1. SnInY4C2 (P-6m2, #187), neutral tin self-interstitial, 32-atom simulation cell, with respect to the elemental phases: r2SCAN+rVV10+SOC (remark: doubtful: it includes the strain energy of another functional's geometry) formation energy E_f -1.2 eV
2. Ti4SnN2O (P-6m2), neutral N interstitial, 32-atom cell, from the pure elements: r2SCAN+SOC (remark: doubtful: it includes the strain energy of another functional's geometry) formation energy E_f 1.1 eV
3. Bi3Hf2Cu (P-4m2, #115), neutral bismuth vacancy (5-fold site), 24-atom simulation cell, with respect to the elemental phases: r2SCAN+SOC (remark: doubtful: it includes the strain energy of another functional's geometry) formation energy E_f 2.2 eV
4. Ir6MoV (P-6m2, #187), neutral iridium vacancy (site 1 of 2), 24-atom simulation cell, with respect to the elemental phases: r2SCAN+SOC (remark: doubtful: it includes the strain energy of another functional's geometry) formation energy E_f 2.7 eV
5. Ag2Te3Mo3O16 (C2, #5), neutral tellurium self-interstitial, 24-atom simulation cell, with respect to the elemental phases: HSE06 hybrid DFT (remark: doubtful: it includes the strain energy of another functional's geometry) formation energy E_f 3.6 eV
6. Mo12PtGe3 (Pmmm), neutral Ge vacancy (site 2 of 2), 32-atom cell, from the pure elements: r2SCAN meta-GGA formation energy E_f 3.3 eV
7. Ga6P4AsSb (Pm), neutral P vacancy (site 2 of 4), 24-atom cell, from the pure elements: vdW-DF-C09 (remark: doubtful: it includes the strain energy of another functional's geometry) formation energy E_f 2.5 eV
8. ZrHf4Se8Te2 (P3m1, #156), neutral selenium vacancy (site 5 of 8), 45-atom simulation cell, with respect to the elemental phases: HSE06+D3(BJ) (remark: doubtful: it includes the strain energy of another functional's geometry) formation energy E_f 4.0 eV
9. Au2Rb4O (C2/m, #12), neutral gold vacancy, 35-atom simulation cell, with respect to the elemental phases: SevenNet-l3i5 (machine-learned potential) formation energy E_f 0.3 eV
10. AlV3C2 (P63/mmc, #194), neutral vanadium on the aluminum site, 48-atom simulation cell, with respect to the elemental phases: MACE-MPA-0 (machine-learned potential) formation energy E_f 1.1 eV
11. Pb2SrTe3 (P-3m1, #164), neutral strontium on the lead site, 24-atom simulation cell, with respect to the elemental phases: DFT (PBEsol) formation energy E_f -2.7 eV
12. ZnCa2O3 (Immm, #71), neutral oxygen vacancy (site 2 of 2), 30-atom simulation cell, with respect to the elemental phases: PBEsol+D3(BJ) (remark: doubtful: it includes the strain energy of another functional's geometry) formation energy E_f 5.8 eV
13. GaRh2YSi (P4/nmm, #129), neutral yttrium vacancy, 30-atom simulation cell, with respect to the elemental phases: MACE-MPA-0 (machine-learned potential) formation energy E_f 3.8 eV
14. Mo2TiWTe8 (P1, #1), neutral titanium on the molybdenum site (site 1 of 2), 24-atom simulation cell, with respect to the elemental phases: HSE06 hybrid DFT (remark: doubtful: it includes the strain energy of another functional's geometry) formation energy E_f -0.6 eV
15. In3Y10Te3 (P-62m, #189), neutral indium vacancy, 32-atom simulation cell, with respect to the elemental phases: PET-OMat-S (machine-learned potential) formation energy E_f 2.3 eV
16. In8PAs3Sb4 (Pm, #6), neutral arsenic vacancy (site 3 of 3), 32-atom simulation cell, with respect to the elemental phases: r2SCAN+D3(BJ)-ATM formation energy E_f 2.6 eV
17. TaLa2KO6 (R3, #146), neutral oxygen vacancy (4-fold site), 30-atom simulation cell, with respect to the elemental phases: MACE-MPA-0 (machine-learned potential) formation energy E_f 5.8 eV
18. GaZn2Ir4Mg (P4/mmm, #123), neutral gallium on the zinc site (site 2 of 2), 32-atom simulation cell, with respect to the elemental phases: DFT (PBEsol) formation energy E_f -1.0 eV
19. magnesium chromate (C2/m, #12), neutral oxygen self-interstitial, 24-atom simulation cell, with respect to the elemental phases: DFT (PBEsol) formation energy E_f 1.4 eV
20. AlMn6V5 (Immm, #71), neutral manganese vacancy (next to 2 Al, 6 Mn and 6 V), 24-atom simulation cell, with respect to the elemental phases: DFT-LDA (remark: doubtful: it includes the strain energy of another functional's geometry) formation energy E_f 2.8 eV
21. B5PAs2Sb2 (Imm2, #44), neutral antimony vacancy (site 1 of 2), 50-atom simulation cell, with respect to the elemental phases: r2SCAN meta-GGA formation energy E_f 4.7 eV
22. CuRu2Nb (P4/mmm, #123), neutral ruthenium on the copper site, 32-atom simulation cell, with respect to the elemental phases: DFT (PBEsol) formation energy E_f -0.3 eV
23. FeNi6Zn (P4/mmm), neutral Ni vacancy (next to 4 Fe and 8 Ni), 32-atom cell, from the pure elements: r2SCAN meta-GGA (remark: doubtful: it includes the strain energy of another functional's geometry) formation energy E_f 1.8 eV
24. PdNi2Ag3In9 (P3m1), neutral Ni vacancy (next to 3 Ag and 8 In), 45-atom cell, from the pure elements: r2SCAN meta-GGA formation energy E_f 0.5 eV
25. Cr3Cu2SbSe8 (R-3m, #166), neutral interstitial oxygen atom, 28-atom simulation cell, with respect to the elemental phases: r2SCAN meta-GGA (remark: doubtful: it includes the strain energy of another functional's geometry) formation energy E_f -0.1 eV
26. AuRh2La2 (P4/mbm, #127), neutral lanthanum self-interstitial, 30-atom simulation cell, with respect to the elemental phases: DFT (PBEsol) formation energy E_f 1.8 eV
27. In5PdZr (P4/mmm, #123), neutral indium self-interstitial, 28-atom simulation cell, with respect to the elemental phases: PET-OMAD-S (machine-learned potential) formation energy E_f 1.8 eV
28. V2TiBaO8 (C2/m, #12), neutral barium vacancy, 48-atom simulation cell, with respect to the elemental phases: r2SCAN+D3(BJ) formation energy E_f 12.1 eV
29. Ta2Ti3Ge3 (P63/mcm, #193), neutral titanium vacancy, 32-atom simulation cell, with respect to the elemental phases: DFT (PBEsol) formation energy E_f 2.7 eV
30. LaF2I (R-3m, #166), neutral fluorine vacancy (6-fold site), 32-atom simulation cell, with respect to the elemental phases: rVV10 formation energy E_f 6.2 eV
31. Ge2Si13C (Cm, #8), neutral silicon vacancy (site 2 of 13), 32-atom simulation cell, with respect to the elemental phases: PET-OMAD-S (machine-learned potential) formation energy E_f 2.1 eV
32. Ta4Sr3O12 (Im-3, #204), neutral interstitial boron atom, 38-atom simulation cell, with respect to the elemental phases: r2SCAN meta-GGA formation energy E_f 3.8 eV